DFT results

crystal & method & crystallographic density D_x [g/cm^3] & energy relative to competing phases [meV atom⁻¹] \\
\hline
layered perovskite samarium dititanate & r2SCAN & 6.34 & -26 \\